{"formula": "Al2 Se2 Sr1 Te2", "sg": "Cccm, no. 66", "xc": "r2SCAN+rVV10 and r2SCAN", "band center of the strongest IR absorption [1/cm]": 329, "integrated IR intensity (strongest peak) [km/mol]": 575, "combined IR intensity of all vibrational modes [km/mol]": 2051, "largest ωLO among the polar modes [1/cm]": 384}